DFT results

Crystal	Space group	System	Functional	Result
ordered Mg0.4Cd0.6O	I4/mmm, no. 139	in the unit cell of Mg2Zn3O5	HSE06	calculated direct gap E_g,dir 4.324 eV
chalcopyrite ZnSnN2	I-42d	-0.5% biaxial strain in the (001) plane	M06-SX	calculated direct gap E_g,dir 1.605 eV; strain energy per atom 0.535 meV per atom; mean in-plane stress σ_∥ (positive = tensile) -0.849 GPa